With MACE-MPA-0 (machine-learned potential), we obtain for tetragonal Al$_8$La$_2$Mo (P4/mmm) a formation energy from the elements of -0.22 eV/atom.
Calculations on FeNiB (Ima2) with PET-OMat-S (machine-learned potential) yield a formation energy from the elements of -0.24 eV/atom.